First-principles data

Task: estimate the hybrid DFT (HSE06) result for the (10-10) facet of PdNiCu2 (space group R-3m, No. 166) (slab thickness = 6.0 Å) (remark: doubtful: it includes the strain energy of another functional's geometry).
Answer: surface energy per unit area 1.48 J/m2

Task: estimate the DFT-PBEsol result for the (010) facet of YWO4 (space group C2/c, No. 15) (slab thickness = 16.4 Å).
Answer: surface energy per unit area 0.82 J/m2

Q: What does DFT-PBEsol give for the (110) facet of Ir2Co2NiAl5 (space group P2/m, No. 10) (slab thickness = 5.3 Å)?
A: The surface energy per unit area is 2.76 J/m2.

Task: estimate the DFT-PBEsol result for the (001) facet of ReTe2 (space group Pa-3, No. 205) (slab thickness = 13.1 Å).
Answer: surface energy per unit area 0.66 J/m2